Simulation summary

[SOGGA] Nb4CrSi3 (space group I4/mcm), (101) surface, 10.9 Å film (remark: doubtful: it includes the strain energy of another functional's geometry): specific surface energy = 2.79 J/m2
[r²SCAN] Cu2La2O5 (space group Pbam, #55), (010) surface plane, 10.4 Å film: specific surface energy = 0.71 J/m2
[MACE-MPA-0 (machine-learned potential)] Y3Pt2Si3 (space group Cmcm), (010) surface, 10.3 Å film: specific surface energy = 1.07 J/m2
[HISS] AuBr4Fr5 (space group I4/mmm, #139), (100) surface plane, 10.3 Å film (remark: doubtful: it includes the strain energy of another functional's geometry): specific surface energy = 0.16 J/m2
[r²SCAN] Ge2Ru3Ta (space group P4/mmm, #123), (110) surface plane, 8.5 Å film: specific surface energy = 1.55 J/m2
[HISS] IS2SbSr (space group P2_1/m, #11), (110) surface plane, 8.4 Å film (remark: doubtful: it includes the strain energy of another functional's geometry): specific surface energy = 0.12 J/m2
[SevenNet-0 (machine-learned potential)] BiO6ScSr2 (space group R-3, #148), (11-20) surface plane, 5.8 Å film: specific surface energy = 0.82 J/m2
[r2SCAN+D3(BJ)] AsRh2SiSr (space group I4mm, #107), (100) surface plane, 6.2 Å film: specific surface energy = 1.53 J/m2
[r²SCAN] BiNa3Sb2Sr3 (space group P-62m, #189), (10-10) surface plane, 7.1 Å film: specific surface energy = 0.68 J/m2
[r2SCAN+rVV10+SOC] AgIn3Pt2Y3 (space group P-62m, #189), (10-10) surface plane, 20.0 Å film: specific surface energy = 1.65 J/m2
[r²SCAN] AuCa4Pt (space group C2/c, #15), (001) surface plane, 10.9 Å film: specific surface energy = 0.73 J/m2
[PBEsol] GeO4Ti (space group C2/m, #12), (100) surface plane, 14.0 Å film: specific surface energy = 1.24 J/m2
[HSE06] Au5CoIn4 (space group Cm, #8), (010) surface plane, 4.4 Å film (remark: doubtful: it includes the strain energy of another functional's geometry): specific surface energy = 0.79 J/m2
[PBEsol] AcCFN2 (space group P2_1/m, #11), (010) surface plane, 12.3 Å film: specific surface energy = 0.70 J/m2
[mBEEF] Cl4KTl (space group I4_1/a, #88), (001) surface plane, 3.8 Å film (remark: doubtful: it includes the strain energy of another functional's geometry): specific surface energy = 0.12 J/m2
[PET-OMat-S (machine-learned potential)] AlBInP3 (space group Pmn2_1, #31), (100) surface plane, 11.1 Å film: specific surface energy = 0.52 J/m2
[r2SCAN+SOC] CuMoTi2 (space group P4/mmm, #123), (110) surface plane, 4.5 Å film (remark: doubtful: it includes the strain energy of another functional's geometry): specific surface energy = 2.11 J/m2
[r²SCAN] CrB-type NbB (space group Cmcm), (100) surface, 9.8 Å film: specific surface energy = 4.01 J/m2
[r2SCAN+rVV10] Ti5CN4 (space group I4/mmm), (110) surface, 8.4 Å film: specific surface energy = 1.83 J/m2
[r²SCAN] Ag8Al3 (space group C2/m), (100) surface, 8.8 Å film: specific surface energy = 1.17 J/m2
[HSE06] Fe6Co2N (space group I4/mmm), (101) surface, 12.3 Å film (remark: doubtful: it includes the strain energy of another functional's geometry): specific surface energy = 2.10 J/m2
[PBEsol] Ca2Mg3Y (space group P4/mmm, #123), (110) surface plane, 5.4 Å film: specific surface energy = 0.73 J/m2
[PBEsol] Ni2AgIn2 (space group P-3m1), (10-10) surface, 11.2 Å film (remark: doubtful: the cell's symmetry or starting geometry may have kept it from a lower structure): specific surface energy = 1.46 J/m2
[PBEsol] Cd3Hg2SeTe4 (space group Imm2), (100) surface, 6.8 Å film: specific surface energy = 0.25 J/m2